orthorhombic FePtNi14 (#38), (100) biaxial strain, ε = -2.25%
functional: DFT-PBEsol
D(E) averaged from about 0.4 eV below to about 0.4 eV above EF: 1.416 states/eV per atom
spin polarisation near the Fermi level: -56.75 %
largest single-site spin moment (m_max): 2.675 Bohr magnetons
energy relative to the unstrained structure: 16.97 meV atom⁻¹
mean in-plane normal stress in the tension-positive convention: -11.91 GPa

rhombohedral BiSb3S3 (#166)
functional: HSE06+D3(BJ)
D(E) averaged from about 0.4 eV below to about 0.4 eV above EF: 0.070 states/eV per atom

tetragonal MoNi9As2 (#123)
functional: r2SCAN+rVV10
D(E) averaged from about 0.4 eV below to about 0.4 eV above EF: 0.995 states/eV per atom

hexagonal V5Ge3 (#193), uniaxial ε_[1-100] = +2%, ε⊥ = 0
functional: DFT-PBEsol
D(E) averaged from about 0.4 eV below to about 0.4 eV above EF: 0.989 states/eV per atom
spin polarisation near the Fermi level: 2.78 %
largest single-site spin moment (m_max): 0.487 Bohr magnetons
energy relative to the unstrained structure: 3.992 meV atom⁻¹
stress along the uniaxial loading direction (positive for tension): 5.182 GPa

orthorhombic TiCo2CuAlGa (#25), Pmm2 chemical order, 50% hetero-pairs
functional: DFT (LDA)
D(E) averaged from about 0.4 eV below to about 0.4 eV above EF: 0.587 states/eV per atom

orthorhombic Sc4CSeS2 (#66)
functional: DFT (r2SCAN)
D(E) averaged from about 0.4 eV below to about 0.4 eV above EF: 0.363 states/eV per atom
energy relative to the I4/mmm ordering: 11.37 meV atom⁻¹

Sr4Au6AlGa (Fmm2)
functional: r2SCAN+SOC
D(E) averaged from about 0.4 eV below to about 0.4 eV above EF: 0.505 states/eV per atom

NaLiBa2Nb4O12 (I4/mmm), at 9 GPa
functional: DFT (r2SCAN)
D(E) averaged from about 0.4 eV below to about 0.4 eV above EF: 0.173 states/eV per atom